With DFT (r2SCAN), we obtain for Cr2Ti2N5 (C2/m) a maximum local magnetic moment of 2.00 Bohr magnetons, a μ_0M of 0.00 T and a lowest energy among non-FM spin configurations, referenced to FM of -90 meV per magnetic atom.
Calculations on CsV4O8 (Cm) with DFT (r2SCAN) yield a maximum local magnetic moment of 0.99 Bohr magnetons and a μ_0M of 0.28 T.
With r²SCAN+U+rVV10, we obtain for TlCu2VO5 (P4mm) a maximum local magnetic moment of 0.61 Bohr magnetons, a μ_0M of 0.00 T and a lowest energy among non-FM spin configurations, referenced to FM of -161 meV per magnetic atom.
Calculations on Cu2Cd2O5 (P42/m) with DFT (r2SCAN) (remark: the magnetic order is undecided) yield a maximum local magnetic moment of 0.30 Bohr magnetons, a μ_0M of 0.06 T, a Fermi-level spin polarization magnitude of 66 % and a lowest energy among non-FM spin configurations, referenced to FM of 1 meV per magnetic atom.
Calculations on AgBi16Zr15O56 (P1) with DFT (r2SCAN) (remark: the magnetic order is undecided) yield a maximum local magnetic moment of 0.23 Bohr magnetons and a μ_0M of 0.01 T.
Calculations on La3Si4 (Immm) with DFT (r2SCAN) (remark: the magnetic order is undecided) yield a maximum local magnetic moment of 0.10 Bohr magnetons, a μ_0M of 0.04 T and a Fermi-level spin polarization magnitude of 23 %.
Calculations on LaCeTiO5 (P21/m) with DFT (r2SCAN) (remark: the magnetic order is undecided) yield a maximum local magnetic moment of 0.90 Bohr magnetons, a μ_0M of 0.10 T and a lowest energy among non-FM spin configurations, referenced to FM of 0.0 meV per magnetic atom.
Calculations on Y3Ge4Br (Pmmn) with r²SCAN+rVV10 (remark: the magnetic order is undecided) yield a maximum local magnetic moment of 0.07 Bohr magnetons, a μ_0M of 0.02 T and a Fermi-level spin polarization magnitude of 17 %.
Calculations on Mn9Al (R-3m) with DFT (r2SCAN) yield a maximum local magnetic moment of 3.83 Bohr magnetons, a μ_0M of 0.29 T and a Fermi-level spin polarization magnitude of 6 %.
Calculations on ScMgFe2Ir4 (P4/mmm) with DFT (r2SCAN) yield a maximum local magnetic moment of 3.52 Bohr magnetons, a μ_0M of 0.91 T, a Fermi-level spin polarization magnitude of 80 % and a lowest energy among non-FM spin configurations, referenced to FM of 154 meV per magnetic atom.
Calculations on CdPd7BrF15 (P1) with r²SCAN0 yield a maximum local magnetic moment of 1.52 Bohr magnetons, a μ_0M of 0.07 T and a lowest energy among non-FM spin configurations, referenced to FM of -31 meV per magnetic atom.
Calculations on Cu7HfTa7TcN16 (C2/m) with DFT (r2SCAN) yield a maximum local magnetic moment of 2.17 Bohr magnetons, a μ_0M of 0.00 T and a lowest energy among non-FM spin configurations, referenced to FM of -25 meV per magnetic atom.